r2SCAN run on manganese nitride Mn₄N₃ in #139 finished: largest atom-resolved magnetic moment = 3.33 μB, μ0M = 0.13 T, magnitude of the spin polarization at the Fermi level = 47 %, energy of the lowest non-ferromagnetic order relative to the ferromagnetic state = -198 meV per magnetic atom
r2SCAN+U run on neodymium nickel manganese oxide Nd₄NiMn₃O₁₂ in #2 (remark: 4f moments left out) finished: largest atom-resolved magnetic moment = 3.36 μB, μ0M = 0.65 T, energy of the lowest non-ferromagnetic order relative to the ferromagnetic state = 16 meV per magnetic atom
r2SCAN run on intermetallic TiNb₄MoSn₂ in #160 finished: largest atom-resolved magnetic moment = 0.43 μB, μ0M = 0.08 T, magnitude of the spin polarization at the Fermi level = 23 %, energy of the lowest non-ferromagnetic order relative to the ferromagnetic state = 5 meV per magnetic atom
r2SCAN run on Zr₅Al₂SiN in #140 (remark: the magnetic order is undecided) finished: largest atom-resolved magnetic moment = 0.10 μB, μ0M = 0.06 T, magnitude of the spin polarization at the Fermi level = 11 %
HSE06+D3 run on sodium oxide NaO₂ in #15 finished: largest atom-resolved magnetic moment = 0.31 μB, μ0M = 0.00 T
r2SCAN run on intermetallic Re₃CoOs in #63 finished: largest atom-resolved magnetic moment = 1.48 μB, μ0M = 0.00 T, magnitude of the spin polarization at the Fermi level = 0.00 %, energy of the lowest non-ferromagnetic order relative to the ferromagnetic state = -117 meV per magnetic atom
r2SCAN run on EuZnGaSi₅As₂ in #164 (remark: the magnetic order is undecided) finished: largest atom-resolved magnetic moment = 6.84 μB, μ0M = 0.38 T, energy of the lowest non-ferromagnetic order relative to the ferromagnetic state = 0.0 meV per magnetic atom
r2SCAN run on RaNiO3 in P4mm finished: largest atom-resolved magnetic moment = 0.50 μB, μ0M = 0.00 T, magnitude of the spin polarization at the Fermi level = 84 %, energy of the lowest non-ferromagnetic order relative to the ferromagnetic state = 11 meV per magnetic atom
r2SCAN run on samarium nickel hydride SmNiH₃ in #63 (remark: 4f moments left out) finished: largest atom-resolved magnetic moment = 0.68 μB, μ0M = 0.20 T, magnitude of the spin polarization at the Fermi level = 21 %, energy of the lowest non-ferromagnetic order relative to the ferromagnetic state = 12 meV per magnetic atom
r2SCAN+U run on barium nickel oxide BaNi₄O₈ in #164 finished: largest atom-resolved magnetic moment = 1.63 μB, μ0M = 0.00 T, energy of the lowest non-ferromagnetic order relative to the ferromagnetic state = -4 meV per magnetic atom
r2SCAN+U run on LiMg2Ni4AlO8 in I4/mmm finished: largest atom-resolved magnetic moment = 1.65 μB, μ0M = 0.00 T, energy of the lowest non-ferromagnetic order relative to the ferromagnetic state = -126 meV per magnetic atom
r2SCAN run on KBa₂CrMo₂O₉ in #164 finished: largest atom-resolved magnetic moment = 2.26 μB, μ0M = 0.06 T, magnitude of the spin polarization at the Fermi level = 100 %, energy of the lowest non-ferromagnetic order relative to the ferromagnetic state = 194.7 meV per magnetic atom
r2SCAN+U run on CrTiVO6 in Pc finished: largest atom-resolved magnetic moment = 2.33 μB, μ0M = 0.00 T, energy of the lowest non-ferromagnetic order relative to the ferromagnetic state = -1 meV per magnetic atom
r2SCAN run on D019 Fe₃Sn finished: largest atom-resolved magnetic moment = 2.78 μB, μ0M = 1.64 T, magnitude of the spin polarization at the Fermi level = 31 %, energy of the lowest non-ferromagnetic order relative to the ferromagnetic state = 49 meV per magnetic atom [measured: ordered moment = 2.27 μB (D0_19, for Fe, 77 K), saturation magnetisation = 1.48 T (300 K)]
r2SCAN run on iron nickel hydride Fe₂NiH in #71 finished: largest atom-resolved magnetic moment = 2.73 μB, μ0M = 1.97 T, magnitude of the spin polarization at the Fermi level = 66 %, energy of the lowest non-ferromagnetic order relative to the ferromagnetic state = 52 meV per magnetic atom
r2SCAN run on copper manganese nitride CuMn₃N₄ in #139 finished: largest atom-resolved magnetic moment = 3.22 μB, μ0M = 0.00 T, magnitude of the spin polarization at the Fermi level = 0.00 %, energy of the lowest non-ferromagnetic order relative to the ferromagnetic state = -85 meV per magnetic atom